With TM, we obtain for RbKNb2O6 (space group I4mm, no. 107) a volume of 13.3 Å³ per atom.